Fe7Co [Fm-3m, #225] by optB86b-vdW => magnetization M 2.4 μB/atom
Al6Ni2Co3Rh [I4/mmm, #139] by LDA (VWN) => magnetization M 0.0 μB/atom
NiCo [C2/m, #12] by PBEsol+SOC => magnetization M 1.2 μB/atom [expt.: Co0.5Ni0.5 (alloy, fcc, Fm-3m): saturation moment per atom 1.173 μB (298 K)]
Ni2PdPtFe4 [Cmmm, #65] by DFT-LDA => magnetization M 1.6 μB/atom
CoRu9 [P-6m2, #187] by GGA-PBEsol => magnetization M 0.1 μB/atom
FeMnBi3Sb3O14 [R-3m, #166] by r²SCAN (remark: not the ground state) => magnetization M 0.4 μB/atom
GaCr7 [I4/mmm, #139] by DFT-LDA => magnetization M 0.0 μB/atom
Ni2AuCuCo [P4mm, #99], biaxial ε_∥ = +1.6%, (001) plane by r²SCAN => magnetization M 0.6 μB/atom
MnB4 [Pnnm, #58] by AM05 => magnetization M 0.1 μB/atom
Ca2VO4 [Pbam], spins alternating (010) planes by r²SCAN => magnetization M 0.0 μB/atom
Co6BaAs2 [P4/mmm, #123] by BEEF-vdW => magnetization M 1.0 μB/atom
CdFe2O4 [Imma] by GGA-PBEsol => magnetization M 0.0 μB/atom